Simulation summary

Formula, Space group, System, Method, Remark, Result
Mg2SnSiN4, "I-42m, no. 121", at 8 GPa, r²SCAN, -, lattice constant a 4.448 Å; lattice constant c 9.330 Å; density 4.524 g/cm³; mean distance to the nearest neighbour 1.856 Å; shortest distance from N to its first shell of neighbours 1.746 Å; longest distance from N to its first shell of neighbours 1.746 Å
Mg2InSbN4, Pmn21, -, LDA, -, mean electron effective mass 0.15 electron masses
AuCuGa2TeSe3, Cm, -, PBEsol, -, formation energy -0.3 eV per atom
BeZnB, "F-43m, no. 216", -, HSE06, -, formation energy 0.3 eV per atom
TiNbSe4, "P2/m, no. 10", +1% biaxial strain in the (001) plane, r²SCAN+D3(BJ), -, volume 22 Å³ per atom
1T-palladium diselenide, -, -, HSE06, -, density of states within about 0.2 eV of the Fermi level 0.291 states/eV per atom; mean Fermi velocity 5.508 10⁵ m/s
CBiO3, "R-3m, no. 166", -, rVV10, without LO-TO splitting, highest zone-center phonon frequency 1399 cm⁻¹
LaCd2HgSi, "I4mm, no. 107", -, PET-OMat-S (machine-learned potential), -, volume 24 Å³ per atom
Ba2PtAu, "Amm2, no. 38", at 6 GPa, SevenNet-l3i5 (machine-learned potential), -, lowest optical phonon at the zone centre (negative if imaginary) 51.03 cm⁻¹
CaMg2PdPt, "Cmcm, no. 63", -, LDA, doubtful: it includes the strain energy of another functional's geometry, energy of mixing from CaMg2Pt2 and CaMg2Pd2 in the I4/mmm structure -3.007 meV/atom
PtCu2Al, "P4/mmm, no. 123", -, PBEsol, -, volume 13 Å³ per atom
Sc2Se2Te, Immm, -, rSCAN, -, mean electron effective mass 0.60 electron masses
ZrTiCu, P4/mmm, -, r²SCAN-L, -, volume 17 Å³ per atom
BAl3P3As, "Pmm2, no. 25", -, PBEsol, without LO-TO splitting, highest zone-center phonon frequency 620 cm⁻¹
Pb2SnMgSe4, "Pm, no. 6", -, r²SCAN, -, volume 32 Å³ per atom
Cs3RbBr4, "Cmmm, no. 65", "+3% uniaxial strain along [001], other dimensions held", HSE06, -, calculated smallest direct gap 5.348 eV
1T-niobium(IV) telluride, "P-3m1, no. 164", +0.75% uniaxial strain along [11-20], HSE06+D3(BJ), -, "density of states within about 0.2 eV of the Fermi level 0.496 states/eV per atom; mean Fermi velocity 5.847 10⁵ m/s; energy relative to the unstrained cell 0.412 meV/atom; uniaxial stress, positive in tension 0.805 GPa"
In2PAs, "I-42d, no. 122", -, LDA, -, elastic constant C44 40.74 GPa; Poisson's ratio (Hill average) 0.296; Vickers hardness (empirical estimate) 4.613 GPa; longitudinal speed of sound in a polycrystal 4.451 km/s; transverse speed of sound in a polycrystal 2.398 km/s; elastic Debye temperature 268.3 K
Cu2Si, "P-62m, no. 189", on the lattice of Pd2Si, HSE06, -, calculated band gap 0.0 eV
CGe5Si2, "Pmm2, no. 25", -, PET-OMat-S (machine-learned potential), -, formation energy 0.2 eV per atom
β1-Cu3Al, -, -1.5% uniaxial strain along [111], BLYP, without LO-TO splitting, highest zone-center phonon frequency 287 cm⁻¹
vanadium(IV) sulfide, "R3m, no. 160", -2.4% uniaxial strain along [1-100], PBEsol+SOC, -, net magnetic moment 0.2 μB per atom
WMoIrPt, "Pmmm, no. 47", -, LDA, without LO-TO splitting, highest zone-center phonon frequency 190 cm⁻¹
AgPdIn2Bi2, F222, -, PET-MAD-S 1.6 (machine-learned potential), -, lowest optical phonon at the zone centre (negative if imaginary) 43.95 cm⁻¹